Relaxed structures from a DFT study of the reaction O-H* + GaEt3 → O-GaEt2* + C2H6 (first ligand exchange) on amorphous InGaZnO4 with 6.9 OH per nm²

They can include metastable forms, forms that only their symmetry keeps from distorting, and reference structures, such as a clean host or a free molecule. Many lattices were held, and may come from another functional. Learned potentials proposed many of the starting structures, and made any amorphous part.

A slab (6 C, 13 Ga, 29 H, 12 In, 55 O and 12 Zn atoms), relaxed in r2SCAN+rVV10 with the first 49 atoms held:
127
Lattice="10.829 0 0 0.3179 10.7511 0 0 0 30" pbc="T T F"
H 6.159 1.301 6.038
H 9.985 6.903 6
O 6.706 1.677 6.732
H 1.832 8.44 6.737
O 10.09 6.826 6.95
O 8.868 9.608 7.05
H 6.772 5.285 7.134
O 2.513 8.651 7.381
H 3.297 10.146 7.561
Zn 3.717 7.121 7.902
Zn 6.086 3.032 8.03
O 6.423 4.947 7.963
O 2.601 5.678 8.016
In 7.698 0.346 8.124
Zn 0.766 6.134 8.088
Ga 9.493 8.29 8.071
O 3.888 10.652 8.162
O 5.386 7.717 8.442
O 4.489 2.702 9.114
O 0.259 7.92 9.051
O 1.716 3.176 9.243
Zn 1.709 9.127 9.236
Ga 4.83 9.322 9.173
O 7.258 2.042 9.269
In 2.622 1.39 9.402
H 9.552 5.044 9.396
O 10.501 5.272 9.447
O 8.415 7.617 9.45
O 6.345 10.305 9.376
In 3.377 4.463 9.578
In 6.727 6.307 9.645
O 9.246 10.39 9.787
O 0.994 0.127 9.881
O 3.435 8.628 10.243
In 5.629 1.426 10.6
O 8.09 4.944 10.619
O 4.987 5.459 10.582
Ga 10.218 0.599 10.681
O 9.913 2.411 10.734
Zn 8.079 2.971 10.749
In 10.23 7.105 10.838
In 7.68 9.351 10.783
In 0.573 3.853 10.89
O 3.678 0.929 11.12
O 2.184 5.177 11.183
Zn 4.381 7.154 11.381
O 6.286 7.765 11.385
O 6.467 2.804 11.964
Zn 2.419 8.978 11.968
O 0.568 8.507 11.88
O 6.582 0.069 11.986
O 1.542 2.345 12.111
O 10.406 5.539 12.22
Zn 5.664 4.574 12.293
Ga 8.68 4.976 12.441
O 9.953 0.344 12.532
O 8.77 8.312 12.453
Ga 2.902 1.188 12.874
O 3.289 7.31 12.91
Ga 7.113 7.541 13.079
Ga 10.286 9.332 13.098
O 8.912 3.288 13.197
O 7.181 5.709 13.232
In 2.274 5.441 13.285
O 3.057 10.098 13.338
In 10.766 2.174 13.455
In 6.541 1.256 13.613
O 4.255 4.628 13.667
O 4.453 1.658 13.902
O 6.004 8.474 14.197
Zn 4.092 8.591 14.174
O 1.645 1.335 14.465
O 0.977 4.07 14.496
Ga 4.746 3.264 14.772
O 1.209 6.646 14.842
O 10.817 9.608 14.845
O 6.613 2.945 15.025
Ga 8.412 3.356 15.006
O 7.429 0.045 15.108
Zn 1.908 10.291 15.215
H 1.786 7.295 15.31
O 9.753 2.124 15.46
O 9.124 4.974 15.509
O 8.395 7.952 15.528
Ga 7.003 9.186 15.589
Ga 0.189 5.326 15.739
O 2.882 8.646 15.739
Zn 9.245 0.314 15.753
In 1.558 2.562 16.112
O 3.662 3.201 16.303
Zn 10.267 8.421 16.284
Ga 8.382 6.368 16.49
H 3.353 8.69 16.582
H 3.718 3.984 16.866
O 1.482 0.673 17.028
O 5.908 9.001 17.035
O 1.026 4.315 17.127
O 10.212 6.65 17.074
O 6.889 6.011 17.405
O 10.092 10.078 17.355
H 0.689 0.418 17.527
H 6.404 6.843 17.53
H 2.538 6.541 17.551
H 5.949 9.728 17.665
H 9.46 3.529 18.036
H 0.676 4.43 18.033
H 9.519 10.019 18.128
C 2.677 6.806 18.606
H 1.332 8.506 18.627
H 8.062 8.83 18.642
H 3.604 7.391 18.672
C 9.259 3.833 19.071
H 8.34 4.429 19.052
H 2.854 5.869 19.146
Ga 10.56 6.578 19.131
C 1.465 7.556 19.166
H 9.036 2.915 19.629
H 0.51 3.996 19.701
C 10.43 4.618 19.676
C 8.385 8.73 19.687
H 8.101 6.604 19.794
H 9.143 9.496 19.901
C 8.906 7.327 19.974
H 1.661 7.846 20.206
H 7.509 8.987 20.295
H 10.227 4.783 20.744
H 9.131 7.246 21.048

A slab (6 C, 13 Ga, 29 H, 12 In, 55 O and 12 Zn atoms), relaxed in r2SCAN+rVV10 with the first 49 atoms held:
127
Lattice="10.829 0 0 0.3179 10.7511 0 0 0 30" pbc="T T F"
H 6.159 1.301 6.038
H 9.985 6.903 6
O 6.706 1.677 6.732
H 1.832 8.44 6.737
O 10.09 6.826 6.95
O 8.868 9.608 7.05
H 6.772 5.285 7.134
O 2.513 8.651 7.381
H 3.297 10.146 7.561
Zn 3.717 7.121 7.902
Zn 6.086 3.032 8.03
O 6.423 4.947 7.963
O 2.601 5.678 8.016
In 7.698 0.346 8.124
Zn 0.766 6.134 8.088
Ga 9.493 8.29 8.071
O 3.888 10.652 8.162
O 5.386 7.717 8.442
O 4.489 2.702 9.114
O 0.259 7.92 9.051
O 1.716 3.176 9.243
Zn 1.709 9.127 9.236
Ga 4.83 9.322 9.173
O 7.258 2.042 9.269
In 2.622 1.39 9.402
H 9.552 5.044 9.396
O 10.501 5.272 9.447
O 8.415 7.617 9.45
O 6.345 10.305 9.376
In 3.377 4.463 9.578
In 6.727 6.307 9.645
O 9.246 10.39 9.787
O 0.994 0.127 9.881
O 3.435 8.628 10.243
In 5.629 1.426 10.6
O 8.09 4.944 10.619
O 4.987 5.459 10.582
Ga 10.218 0.599 10.681
O 9.913 2.411 10.734
Zn 8.079 2.971 10.749
In 10.23 7.105 10.838
In 7.68 9.351 10.783
In 0.573 3.853 10.89
O 3.678 0.929 11.12
O 2.184 5.177 11.183
Zn 4.381 7.154 11.381
O 6.286 7.765 11.385
O 6.467 2.804 11.964
Zn 2.419 8.978 11.968
O 0.565 8.508 11.884
O 6.574 0.065 11.985
O 1.532 2.311 12.093
O 10.395 5.539 12.216
Zn 5.667 4.573 12.301
Ga 8.671 4.973 12.444
O 9.952 0.349 12.531
O 8.765 8.32 12.457
Ga 2.895 1.196 12.878
O 3.31 7.327 12.916
Ga 7.109 7.547 13.09
Ga 10.282 9.341 13.097
O 8.903 3.284 13.201
O 7.169 5.713 13.226
In 2.303 5.444 13.264
O 3.023 10.113 13.344
In 10.772 2.173 13.458
In 6.544 1.259 13.608
O 4.253 4.614 13.669
O 4.454 1.641 13.899
O 6.007 8.479 14.232
Zn 4.094 8.63 14.171
O 0.968 4.059 14.401
O 1.661 1.39 14.515
Ga 4.709 3.241 14.784
O 1.207 6.641 14.766
O 10.816 9.64 14.846
O 6.59 2.945 15.022
Ga 8.392 3.349 15.009
O 7.45 0.041 15.087
Zn 1.894 10.341 15.225
H 1.766 7.286 15.254
O 9.749 2.131 15.463
O 9.1 4.976 15.484
O 8.414 7.901 15.486
Ga 0.182 5.279 15.619
Ga 7.059 9.175 15.597
O 2.877 8.692 15.74
Zn 9.251 0.329 15.788
In 1.468 2.627 16.174
Zn 10.285 8.415 16.23
O 3.613 3.221 16.307
Ga 8.451 6.366 16.521
H 3.32 8.712 16.597
H 3.669 4.037 16.826
H 3.241 6.088 16.867
O 1.383 0.705 17.046
O 10.311 6.664 17.007
O 0.827 4.352 17.14
O 6.167 9.014 17.18
H 7.531 1.693 17.386
O 9.94 9.995 17.381
H 0.649 0.467 17.629
O 7.092 6.038 17.631
H 6.074 9.844 17.657
H 6.614 6.869 17.775
C 3.426 6.257 17.936
H 4.285 6.936 18.001
H 7.331 3.29 18.115
H 9.257 9.911 18.053
C 7.582 2.246 18.332
H 1.947 7.809 18.262
H 9.733 2.556 18.37
H 3.75 5.31 18.386
Ga 0.528 5.738 18.464
C 2.187 6.806 18.644
H 6.785 1.854 18.973
C 8.946 2.127 19
H 9.214 1.086 19.201
H 9.113 4.923 19.329
H 9.095 7.417 19.606
H 2.401 6.946 19.71
C 9.96 5.426 19.806
H 8.965 2.661 19.952
C 9.506 6.768 20.388
H 10.318 4.761 20.599
H 10.331 7.312 20.861
H 8.72 6.646 21.141

A slab (6 C, 13 Ga, 29 H, 12 In, 55 O and 12 Zn atoms), relaxed in r2SCAN+rVV10 with the first 49 atoms held:
127
Lattice="10.829 0 0 0.3179 10.7511 0 0 0 30" pbc="T T F"
H 6.159 1.301 6.038
H 9.985 6.903 6
O 6.706 1.677 6.732
H 1.831 8.44 6.737
O 10.09 6.826 6.95
O 8.868 9.608 7.05
H 6.772 5.285 7.134
O 2.513 8.651 7.381
H 3.297 10.146 7.561
Zn 3.717 7.121 7.902
Zn 6.086 3.032 8.03
O 6.423 4.947 7.963
O 2.601 5.678 8.016
In 7.698 0.346 8.124
Zn 0.766 6.134 8.088
Ga 9.493 8.29 8.071
O 3.888 10.652 8.162
O 5.386 7.717 8.442
O 4.489 2.702 9.114
O 0.259 7.92 9.051
O 1.716 3.176 9.243
Zn 1.709 9.127 9.236
Ga 4.83 9.322 9.173
O 7.258 2.042 9.269
In 2.622 1.39 9.402
H 9.552 5.044 9.396
O 10.501 5.272 9.447
O 6.345 10.305 9.376
O 8.415 7.617 9.45
In 3.377 4.463 9.578
In 6.727 6.307 9.645
O 9.246 10.389 9.787
O 0.994 0.127 9.881
O 3.435 8.629 10.243
In 5.629 1.426 10.6
O 8.09 4.944 10.619
O 4.987 5.459 10.582
Ga 10.218 0.599 10.681
O 9.913 2.411 10.734
Zn 8.079 2.971 10.749
In 10.23 7.105 10.838
In 7.68 9.351 10.783
In 0.573 3.853 10.89
O 3.678 0.929 11.12
O 2.184 5.177 11.183
Zn 4.381 7.154 11.381
O 6.287 7.765 11.385
O 6.467 2.804 11.964
Zn 2.419 8.977 11.968
O 0.56 8.517 11.878
O 6.579 0.074 11.978
O 1.548 2.367 12.176
O 10.408 5.532 12.215
Zn 5.668 4.574 12.302
Ga 8.681 4.971 12.449
O 9.969 0.349 12.533
O 8.762 8.302 12.465
Ga 2.914 1.212 12.877
O 3.302 7.329 12.906
Ga 7.099 7.535 13.075
Ga 10.264 9.335 13.096
O 8.898 3.295 13.223
O 7.175 5.708 13.22
In 2.303 5.428 13.292
O 3.062 10.119 13.309
In 10.753 2.184 13.492
In 6.562 1.285 13.6
O 4.265 4.622 13.675
O 4.453 1.669 13.897
O 6.023 8.444 14.226
Zn 4.121 8.592 14.167
O 0.978 4.081 14.548
O 1.601 1.298 14.566
Ga 4.747 3.261 14.798
O 1.338 6.624 14.837
O 10.805 9.588 14.841
O 7.476 0.016 14.998
O 6.613 2.957 15.028
Zn 1.897 10.2 15.029
Ga 8.413 3.411 15.053
H 1.882 7.276 15.326
O 9.751 2.148 15.465
O 9.121 5.034 15.517
Ga 6.937 9.252 15.633
Zn 9.215 0.34 15.729
Ga 0.208 5.402 15.767
O 8.327 8.066 15.832
O 2.954 8.736 15.768
In 1.504 2.605 16.149
O 3.64 3.201 16.314
Zn 10.268 8.501 16.388
H 3.561 8.975 16.49
Ga 8.495 6.405 16.653
O 5.584 9.496 16.828
H 3.755 3.943 16.921
O 10.336 6.714 17.002
O 0.974 4.347 17.212
O 1.259 0.903 17.342
H 7.116 1.017 17.435
O 10.16 10.227 17.395
H 5.794 10.181 17.473
H 11.027 10.713 17.52
O 7.112 5.762 17.595
H 9.108 2.567 17.897
H 0.474 4.38 18.035
H 7.553 3.398 18.1
H 1.739 0.879 18.177
H 6.777 6.436 18.198
C 7.485 1.215 18.455
C 8.179 2.583 18.484
H 7.462 8.497 18.467
H 6.583 1.25 19.083
H 9.02 7.917 19.078
Ga 8.98 10.483 19.099
C 8.213 8.643 19.255
H 8.465 2.857 19.505
H 1.117 9.584 19.515
H 10.603 1.13 20.02
C 10.133 0.195 20.357
C 0.667 9.836 20.484
C 7.579 8.391 20.626
H 7.184 7.373 20.739
H 6.749 9.079 20.816
H 11.05 8.91 20.861
H 1.49 10.095 21.163
H 9.708 0.423 21.343
H 8.304 8.54 21.432

A slab (6 C, 13 Ga, 29 H, 12 In, 55 O and 12 Zn atoms), relaxed in r2SCAN+rVV10 with the first 49 atoms held:
127
Lattice="10.829 0 0 0.3179 10.7511 0 0 0 30" pbc="T T F"
H 6.159 1.301 6.038
H 9.985 6.903 6
O 6.706 1.677 6.732
H 1.831 8.44 6.737
O 10.09 6.826 6.95
O 8.868 9.608 7.05
H 6.772 5.285 7.134
O 2.513 8.651 7.381
H 3.297 10.146 7.561
Zn 3.717 7.121 7.902
Zn 6.086 3.032 8.03
O 6.423 4.947 7.963
O 2.601 5.678 8.016
In 7.698 0.346 8.124
Zn 0.766 6.134 8.088
Ga 9.493 8.29 8.071
O 3.888 10.652 8.162
O 5.386 7.717 8.442
O 4.489 2.702 9.114
O 0.259 7.92 9.051
O 1.716 3.176 9.243
Zn 1.709 9.127 9.236
Ga 4.83 9.322 9.173
O 7.258 2.042 9.269
In 2.622 1.39 9.402
H 9.552 5.044 9.396
O 10.501 5.272 9.447
O 6.345 10.305 9.376
O 8.415 7.617 9.45
In 3.377 4.463 9.578
In 6.727 6.307 9.645
O 9.246 10.389 9.787
O 0.994 0.127 9.881
O 3.435 8.629 10.243
In 5.629 1.426 10.6
O 8.09 4.944 10.619
O 4.987 5.459 10.582
Ga 10.218 0.599 10.681
O 9.913 2.411 10.734
Zn 8.079 2.971 10.749
In 10.23 7.105 10.838
In 7.68 9.351 10.783
In 0.573 3.853 10.89
O 3.678 0.929 11.12
O 2.184 5.177 11.183
Zn 4.381 7.154 11.381
O 6.287 7.765 11.385
O 6.467 2.804 11.964
Zn 2.419 8.977 11.968
O 0.57 8.5 11.887
O 6.589 0.075 11.986
O 1.538 2.356 12.119
O 10.403 5.534 12.223
Zn 5.664 4.576 12.304
Ga 8.675 4.97 12.446
O 8.777 8.316 12.429
O 9.954 0.343 12.527
Ga 2.892 1.193 12.872
O 3.291 7.314 12.904
Ga 7.129 7.549 13.091
Ga 10.283 9.335 13.092
O 8.895 3.276 13.198
O 7.178 5.715 13.232
In 2.289 5.429 13.288
O 3.038 10.104 13.337
In 10.755 2.171 13.451
In 6.528 1.273 13.604
O 4.253 4.617 13.674
O 4.442 1.654 13.894
O 5.987 8.511 14.167
Zn 4.082 8.598 14.16
O 1.64 1.342 14.468
O 0.966 4.067 14.536
Ga 4.707 3.248 14.791
O 10.811 9.638 14.841
O 1.329 6.595 14.871
O 6.584 2.953 15.03
Ga 8.395 3.333 15.012
O 7.403 0.081 15.125
Zn 1.902 10.295 15.199
H 1.881 7.269 15.33
O 8.388 7.953 15.35
O 9.749 2.104 15.446
O 9.109 4.936 15.505
Ga 7.018 9.198 15.537
Zn 9.224 0.315 15.779
Ga 0.204 5.34 15.767
O 2.908 8.671 15.755
In 1.485 2.551 16.123
Zn 10.317 8.423 16.245
O 3.593 3.169 16.298
Ga 8.471 6.42 16.381
H 3.391 8.742 16.588
O 10.255 6.682 16.944
O 1.411 0.649 17.023
H 3.738 3.852 16.969
O 6.01 8.882 17.04
O 0.854 4.231 17.231
O 6.923 6.26 17.332
H 6.474 7.139 17.341
O 9.983 10.027 17.373
H 7.567 2.906 17.524
H 4.339 5.841 17.45
H 0.642 0.389 17.551
H 6.112 9.519 17.754
H 0.248 4.19 17.983
H 9.39 9.941 18.127
H 9.074 2.256 18.19
C 8.179 2.845 18.436
H 9.205 4.768 18.372
H 3.033 5.175 18.452
C 4.058 5.573 18.479
H 5.137 3.677 18.557
H 8.06 8.33 18.732
C 8.492 4.227 19.013
H 4 6.521 19.026
H 7.588 2.253 19.143
C 5.075 4.619 19.119
Ga 6.895 5.425 19.229
H 9.251 7.429 19.659
C 8.304 7.973 19.743
H 8.998 4.129 19.982
H 4.734 4.34 20.123
C 7.176 7.092 20.288
H 6.243 7.667 20.341
H 8.49 8.861 20.363
H 7.404 6.805 21.322

A slab (6 C, 13 Ga, 29 H, 12 In, 55 O and 12 Zn atoms), relaxed in r2SCAN+rVV10 with the first 49 atoms held:
127
Lattice="10.829 0 0 0.3179 10.7511 0 0 0 30" pbc="T T F"
H 6.159 1.301 6.038
H 9.985 6.903 6
O 6.706 1.677 6.732
H 1.831 8.44 6.737
O 10.09 6.826 6.95
O 8.868 9.608 7.05
H 6.772 5.285 7.134
O 2.513 8.651 7.381
H 3.297 10.146 7.561
Zn 3.717 7.121 7.902
Zn 6.086 3.032 8.03
O 6.423 4.947 7.963
O 2.601 5.678 8.016
In 7.698 0.346 8.124
Zn 0.766 6.134 8.088
Ga 9.493 8.29 8.071
O 3.888 10.652 8.162
O 5.386 7.717 8.442
O 4.489 2.702 9.114
O 0.259 7.92 9.051
O 1.716 3.176 9.243
Zn 1.709 9.127 9.236
Ga 4.83 9.322 9.173
O 7.258 2.042 9.269
In 2.622 1.39 9.402
H 9.552 5.044 9.396
O 10.501 5.272 9.447
O 6.345 10.305 9.376
O 8.415 7.617 9.45
In 3.377 4.463 9.578
In 6.727 6.307 9.645
O 9.246 10.389 9.787
O 0.994 0.127 9.881
O 3.435 8.629 10.243
In 5.629 1.426 10.6
O 8.09 4.944 10.619
O 4.987 5.459 10.582
Ga 10.218 0.599 10.681
O 9.913 2.411 10.734
Zn 8.079 2.971 10.749
In 10.23 7.105 10.838
In 7.68 9.351 10.783
In 0.573 3.853 10.89
O 3.678 0.929 11.12
O 2.184 5.177 11.183
Zn 4.381 7.154 11.381
O 6.287 7.765 11.385
O 6.467 2.804 11.964
Zn 2.419 8.977 11.968
O 0.57 8.5 11.887
O 6.588 0.074 11.984
O 1.54 2.358 12.121
O 10.403 5.533 12.223
Zn 5.665 4.576 12.302
Ga 8.676 4.969 12.447
O 8.777 8.317 12.428
O 9.957 0.343 12.528
Ga 2.893 1.192 12.872
O 3.293 7.314 12.906
Ga 7.13 7.55 13.092
Ga 10.284 9.334 13.095
O 8.899 3.275 13.197
O 7.178 5.715 13.231
In 2.288 5.432 13.288
O 3.037 10.104 13.337
In 10.757 2.17 13.453
In 6.53 1.269 13.603
O 4.252 4.616 13.67
O 4.444 1.652 13.895
O 5.988 8.513 14.169
Zn 4.082 8.604 14.161
O 1.643 1.343 14.469
O 0.968 4.072 14.539
Ga 4.715 3.249 14.785
O 10.81 9.636 14.846
O 1.301 6.614 14.854
O 6.589 2.946 15.022
Ga 8.396 3.327 15.011
O 7.414 0.077 15.115
Zn 1.9 10.298 15.203
H 1.861 7.278 15.317
O 8.388 7.945 15.34
O 9.755 2.106 15.449
O 9.108 4.933 15.501
Ga 7.026 9.199 15.536
Zn 9.229 0.318 15.782
Ga 0.197 5.351 15.762
O 2.903 8.673 15.754
In 1.504 2.562 16.118
Zn 10.299 8.415 16.242
O 3.608 3.185 16.299
Ga 8.452 6.412 16.376
H 3.377 8.736 16.593
H 3.718 3.918 16.923
O 1.421 0.666 17.027
O 10.233 6.675 16.955
O 6.044 8.891 17.054
O 0.902 4.266 17.207
O 6.877 6.24 17.276
H 6.463 7.134 17.32
O 9.97 10.018 17.372
H 4.066 5.878 17.476
H 0.652 0.418 17.561
H 6.023 3.369 17.687
H 8.606 3.46 17.697
H 6.141 9.54 17.758
H 7.962 1.836 17.945
H 0.428 4.308 18.044
H 9.382 9.948 18.13
C 7.997 2.848 18.379
C 3.764 5.744 18.526
C 6.612 3.45 18.61
H 2.802 6.261 18.641
H 3.561 4.678 18.693
H 8.254 8.017 18.924
Ga 6.618 5.368 19.157
H 8.571 2.781 19.31
H 6.07 2.855 19.357
H 4.976 7.323 19.373
H 9.144 5.72 19.536
C 4.853 6.237 19.481
C 8.247 6.13 20.022
C 8.29 7.659 19.964
H 9.198 8.079 20.414
H 4.534 6.078 20.518
H 7.431 8.103 20.477
H 8.298 5.798 21.066

A slab (6 C, 13 Ga, 29 H, 12 In, 55 O and 12 Zn atoms), relaxed in r2SCAN+rVV10 with the first 49 atoms held:
127
Lattice="10.829 0 0 0.3179 10.7511 0 0 0 30" pbc="T T F"
H 6.159 1.301 6.038
H 9.985 6.903 6
O 6.706 1.677 6.732
H 1.832 8.44 6.737
O 10.09 6.826 6.95
O 8.868 9.608 7.05
H 6.772 5.285 7.134
O 2.513 8.651 7.381
H 3.297 10.146 7.561
Zn 3.717 7.121 7.902
Zn 6.086 3.032 8.03
O 6.423 4.947 7.963
O 2.601 5.678 8.016
In 7.698 0.346 8.124
Zn 0.766 6.134 8.088
Ga 9.493 8.29 8.071
O 3.888 10.652 8.162
O 5.386 7.717 8.442
O 4.489 2.702 9.114
O 0.259 7.92 9.051
O 1.716 3.176 9.243
Zn 1.709 9.127 9.236
Ga 4.83 9.322 9.173
O 7.258 2.042 9.269
In 2.622 1.39 9.402
H 9.552 5.044 9.396
O 10.501 5.272 9.447
O 8.415 7.617 9.45
O 6.345 10.305 9.376
In 3.377 4.463 9.578
In 6.727 6.307 9.645
O 9.246 10.39 9.787
O 0.994 0.127 9.881
O 3.435 8.628 10.243
In 5.629 1.426 10.6
O 8.09 4.944 10.619
O 4.987 5.459 10.582
Ga 10.218 0.599 10.681
O 9.913 2.411 10.734
Zn 8.079 2.971 10.749
In 10.23 7.105 10.838
In 7.68 9.351 10.783
In 0.573 3.853 10.89
O 3.678 0.929 11.12
O 2.184 5.177 11.183
Zn 4.381 7.154 11.381
O 6.286 7.765 11.385
O 6.467 2.804 11.964
Zn 2.419 8.978 11.968
O 0.57 8.5 11.887
O 6.59 0.075 11.985
O 1.54 2.357 12.118
O 10.403 5.533 12.222
Zn 5.664 4.574 12.304
Ga 8.676 4.968 12.446
O 8.777 8.315 12.431
O 9.954 0.343 12.527
Ga 2.894 1.193 12.873
O 3.291 7.313 12.903
Ga 7.129 7.547 13.088
Ga 10.283 9.335 13.094
O 8.897 3.277 13.201
O 7.179 5.713 13.233
In 2.29 5.428 13.288
O 3.042 10.103 13.336
In 10.758 2.173 13.452
In 6.53 1.273 13.605
O 4.255 4.616 13.675
O 4.443 1.654 13.896
O 5.99 8.507 14.166
Zn 4.084 8.597 14.159
O 1.643 1.341 14.467
O 0.966 4.066 14.535
Ga 4.708 3.248 14.793
O 10.813 9.635 14.842
O 1.335 6.591 14.875
O 6.586 2.952 15.028
Ga 8.398 3.332 15.017
O 7.404 0.078 15.124
Zn 1.906 10.293 15.197
H 1.885 7.268 15.333
O 9.753 2.102 15.447
O 8.39 7.955 15.367
O 9.11 4.934 15.517
Ga 7.016 9.196 15.539
Zn 9.224 0.311 15.777
Ga 0.207 5.339 15.77
O 2.911 8.669 15.754
In 1.487 2.548 16.124
O 3.597 3.173 16.304
Zn 10.324 8.425 16.254
Ga 8.474 6.42 16.395
H 3.399 8.743 16.584
O 10.262 6.681 16.948
O 1.419 0.645 17.023
H 3.727 3.875 16.957
O 5.991 8.885 17.031
O 0.86 4.227 17.232
O 6.925 6.26 17.345
H 6.471 7.135 17.346
O 9.996 10.033 17.376
H 0.645 0.382 17.544
H 7.565 2.968 17.49
H 4.354 5.811 17.48
H 6.074 9.532 17.738
H 0.243 4.176 17.976
H 9.403 9.942 18.129
H 9.04 2.257 18.169
C 8.159 2.869 18.41
H 9.227 4.772 18.395
H 3.051 5.178 18.508
C 4.076 5.578 18.517
H 5.145 3.684 18.652
H 8.042 8.361 18.699
C 8.499 4.23 19.02
H 4.019 6.544 19.032
H 7.535 2.283 19.094
C 5.094 4.645 19.183
Ga 6.918 5.447 19.255
H 9.28 7.465 19.569
C 8.335 8.006 19.697
H 8.996 4.1 19.989
H 4.761 4.403 20.2
C 7.238 7.12 20.294
H 8.546 8.895 20.307
H 6.306 7.692 20.387
H 7.513 6.837 21.318

A slab (6 C, 13 Ga, 29 H, 12 In, 55 O and 12 Zn atoms), relaxed in r2SCAN+rVV10 with the first 49 atoms held:
127
Lattice="10.829 0 0 0.3179 10.7511 0 0 0 30" pbc="T T F"
H 6.159 1.301 6.038
H 9.985 6.903 6
O 6.706 1.677 6.732
H 1.831 8.44 6.737
O 10.09 6.826 6.95
O 8.868 9.608 7.05
H 6.772 5.285 7.134
O 2.513 8.651 7.381
H 3.297 10.146 7.561
Zn 3.717 7.121 7.902
Zn 6.086 3.032 8.03
O 6.423 4.947 7.963
O 2.601 5.678 8.016
In 7.698 0.346 8.124
Zn 0.766 6.134 8.088
Ga 9.493 8.29 8.071
O 3.888 10.652 8.162
O 5.386 7.717 8.442
O 4.489 2.702 9.114
O 0.259 7.92 9.051
O 1.716 3.176 9.243
Zn 1.709 9.127 9.236
Ga 4.83 9.322 9.173
O 7.258 2.042 9.269
In 2.622 1.39 9.402
H 9.552 5.044 9.396
O 10.501 5.272 9.447
O 6.345 10.305 9.376
O 8.415 7.617 9.45
In 3.377 4.463 9.578
In 6.727 6.307 9.645
O 9.246 10.389 9.787
O 0.994 0.127 9.881
O 3.435 8.629 10.243
In 5.629 1.426 10.6
O 8.09 4.944 10.619
O 4.987 5.459 10.582
Ga 10.218 0.599 10.681
O 9.913 2.411 10.734
Zn 8.079 2.971 10.749
In 10.23 7.105 10.838
In 7.68 9.351 10.783
In 0.573 3.853 10.89
O 3.678 0.929 11.12
O 2.184 5.177 11.183
Zn 4.381 7.154 11.381
O 6.287 7.765 11.385
O 6.467 2.804 11.964
Zn 2.419 8.977 11.968
O 0.57 8.5 11.888
O 6.589 0.074 11.986
O 1.539 2.358 12.12
O 10.403 5.534 12.223
Zn 5.663 4.575 12.303
Ga 8.676 4.97 12.446
O 8.776 8.316 12.431
O 9.953 0.343 12.527
Ga 2.892 1.192 12.872
O 3.291 7.313 12.904
Ga 7.128 7.548 13.089
Ga 10.284 9.335 13.094
O 8.897 3.278 13.2
O 7.178 5.714 13.232
In 2.286 5.43 13.289
O 3.039 10.103 13.337
In 10.755 2.171 13.452
In 6.529 1.271 13.605
O 4.252 4.617 13.674
O 4.442 1.654 13.895
O 5.989 8.506 14.17
Zn 4.082 8.597 14.161
O 1.641 1.342 14.468
O 0.968 4.069 14.538
Ga 4.708 3.249 14.789
O 10.811 9.638 14.843
O 1.323 6.599 14.87
O 6.585 2.953 15.026
Ga 8.396 3.333 15.015
O 7.401 0.079 15.127
Zn 1.902 10.295 15.2
H 1.879 7.268 15.331
O 9.75 2.103 15.447
O 8.391 7.954 15.367
O 9.11 4.934 15.516
Ga 7.018 9.195 15.542
Zn 9.222 0.314 15.781
Ga 0.206 5.341 15.772
O 2.91 8.671 15.756
In 1.492 2.551 16.123
Zn 10.319 8.422 16.249
O 3.601 3.171 16.303
Ga 8.473 6.418 16.396
H 3.397 8.745 16.587
O 1.42 0.65 17.025
H 3.734 3.872 16.957
O 10.26 6.68 16.952
O 6.004 8.884 17.042
O 0.866 4.231 17.231
O 6.921 6.256 17.34
H 6.473 7.134 17.349
O 9.992 10.029 17.375
H 0.647 0.39 17.549
H 7.518 2.934 17.483
H 4.344 5.831 17.458
H 6.09 9.535 17.745
H 0.267 4.191 17.989
H 9.402 9.941 18.13
H 8.987 2.214 18.166
C 8.111 2.834 18.404
H 9.199 4.723 18.378
H 3.031 5.208 18.479
C 4.06 5.596 18.494
H 5.108 3.688 18.627
H 8.073 8.33 18.719
C 8.465 4.194 19.007
H 4.013 6.56 19.013
H 7.481 2.257 19.09
C 5.065 4.649 19.159
Ga 6.898 5.427 19.242
H 9.283 7.411 19.604
C 8.344 7.964 19.719
H 8.962 4.062 19.977
H 4.724 4.407 20.174
C 7.224 7.091 20.293
H 8.559 8.846 20.338
H 6.298 7.675 20.371
H 7.477 6.801 21.32
